DFT results

## gallium arsenide (GaAs), Wᵢ defect, charge +3, spin 3/2, about Td symmetry, nucleus: As with 4 Ga at 2.51 to 2.53 Å and 1 W at 2.81 Å, 2.81 Å from the atom with the most spin, mean of 6 alike
PBEsol on HSE06 geometries results
remark: the isotropic part lacks core polarization; in a test radical the isotropic part was over 25% off the all-electron value
Fermi contact hyperfine constant of ⁷⁵As: 1.33 MHz
⁷⁵As dipolar hyperfine coupling A_dip (A∥ = A_iso + 2A_dip): 11.3 MHz

## SiF₄ adsorbate on a bare β-Ga₂O₃(010) slab, molecularly adsorbed at 0.73 per nm²
r2SCAN+rVV10 results
remark: the surface is metastable, as it has a lower form; at best metastable, as a reacted form is lower in r2SCAN+rVV10
surface preparation energy (distortion to the adsorption geometry): 0.90 eV
E(adsorbate in adsorbed geometry) − E(relaxed free adsorbate): 3.68 eV
interaction energy of adsorbate and substrate frozen in their adsorbed geometries: -6.84 eV
nonlocal dispersion contribution to the adsorption energy: -0.34 eV
change in vibrational zero-point energy (ZPE) due to adsorption: 0.03 eV
harmonic wavenumber of the highest-frequency adsorbate mode: 858 1/cm